Calculated properties

HSE06+D3 predicts that CuInP₂Se₆ in R3 has a total magnetic moment per atom of 0.00 μ_B/atom.
DFT-r2SCAN gives Ba₂PdPt in Pmma an E_f of -0.74 eV per atom.
DFT-r2SCAN predicts that TmCo₃B₂ in P6/mmm (remark: 4f moments left out) has a maximum local magnetic moment of 0.57 μ_B, a magnetisation μ_0M of 0.05 T, an abs((N_↑ − N_↓)/(N_↑ + N_↓)) at E_F of 5 % and a min(E_non-FM) − E_FM of -9 meV per magnetic atom.
DD-r2SCANH with spin-orbit coupling gives Cs₂NaSbF₆ in Fm-3m an E_g^dir − E_g (DD-r2SCANH) of 0.42 eV.
DFT-r2SCAN predicts that AgCuHgI₂Br₂ in C2 has an ion-clamped dielectric constant (r²SCAN) of 5.78.
DFT-r2SCAN gives InO(OH) in Cmc2₁ a mass per unit volume of 5.46 g cm⁻³, a decomposition energy (negative if stable) of 20 meV per atom and a cohesive energy (E_coh) of 4.16 eV per atom. Experimentally, InO(OH) (Pmn21) has a density of 6.25 g/cm³ (X-ray density).
DFT-r2SCAN predicts that TlAlO₂ in I-42d has a total magnetic moment per atom of 0.00 μ_B/atom.
PBE with independent particles and HSE06's gap, where absorption reaches 1 per μm predicts that KICl₂ in R-3m (gap: HSE06, wavelength: 589, thickness: 500) has a photon energy at which the absorption coefficient reaches 1 μm⁻¹ of 3.56 eV.